First-principles data

crystal, space group, method, result
monoclinic KTbGeS₄, P2₁, r²SCAN+rVV10, electron effective mass m* 1.20 m0
Ca2Fe(PO4)2·4H2O, P-1, r²SCAN+U, electron density-of-states effective mass 19 m0; N_c at 300 K 2e+21 per cm³; spacing of the two lowest conduction bands in the spin channel of the CBM 0.02 eV; exchange splitting between the conduction band minima of the two spin channels 0.33 eV; effective hole mass for density of states calculations 28 m0; 300 K effective density of valence-band states N_V 3.6e+21 per cm³
C12H11CdN9O3, C2, r²SCAN+rVV10, conduction-band mass along the layers 3.0 m0; electron density-of-states effective mass 5.0 m0; N_c at 300 K 2.8e+20 per cm³; ΔE to next CB 0.43 eV; hole effective mass m_h* 25 m0; hole eff. mass (in-plane) 17 m0
orthorhombic Sc₃RuRh₂Ge₃, Amm2, r2SCAN meta-GGA, average interband ε₂ between 800 and 2500 nm 20
tetragonal SrCaF₄, I4₁/amd, r2SCAN meta-GGA, single-crystal elastic constant C11 147 GPa; single-crystal elastic constant C12 50.2 GPa; single-crystal elastic constant C13 48.2 GPa; single-crystal elastic constant C33 144 GPa; single-crystal elastic constant C44 33.2 GPa; single-crystal elastic constant C66 31.3 GPa
orthorhombic AgAu₃, Cmmm, r2SCAN meta-GGA, CIE 1976 lightness 87; CIE 1976 a* coordinate 10; colour coordinate b* 32; C*_ab 33
monoclinic Ag₃HgBr₂F₆, C2/m, r2SCAN meta-GGA, minimum Hg–F interatomic distance 1.98 Å; minimum Ag–F interatomic distance 2.13 Å; minimum Ag–Br interatomic distance 2.55 Å
Sr2CeYCu2RuO10, I4mm, r²SCAN+U, number of electrons in occupied 5d states per Ce atom 1.4; VBM-referenced center of mass of the occupied Ce 5d partial DOS -3.80 eV; number of electrons in occupied 4f states per Ce atom 0.9; VBM-referenced center of mass of the occupied Ce 4f partial DOS -2.17 eV; number of electrons in occupied 4d states per Y atom 1.2; VBM-referenced center of mass of the occupied Y 4d partial DOS -3.36 eV
Ca2Ir2Ge, C2/c, r2SCAN meta-GGA, imaginary dielectric function ε_2 (interband only) at 3 eV 12; imaginary dielectric function ε_2 (interband only) at 5 eV 6.6
monoclinic MgNiZn₁₁, C2/m, r2SCAN meta-GGA, "number of electrons in occupied 3d states per Ni atom 9.1; nickel 3d band centre (filled states only, Fermi level at zero) -2.06 eV; number of electrons in occupied 3d states per Zn atom 10; zinc 3d band centre (filled states only, Fermi level at zero) -7.97 eV"
tetragonal Sr₂Pt₃ZnGe₄, P4̄m2, r2SCAN meta-GGA, width of the hyperbolic region 0.00 eV; average interband ε₂ between 800 and 2500 nm 29
monoclinic CsNpBS₄, P2₁/m, r2SCAN meta-GGA, ΔE_f -1.38 eV per atom